[hybrid DFT (HSE06)] bixbyite In2O3 in Ia-3, Mo on In's site, charge +2, spin 1/2, on the In site with 6 O at a mean 2.19 Å, about C2 symmetry, nucleus: In with 6 O at 2.14 to 2.42 Å, 3.43 Å from the atom with the most spin, mean of 2 alike (remark: the isotropic part lacks core polarization): ¹¹⁵In HFC tensor principal value closest to zero = 55.2 MHz, ¹¹⁵In A-tensor principal component (middle in magnitude) = 55.3 MHz, largest-magnitude principal value of the ¹¹⁵In hyperfine tensor = 58.2 MHz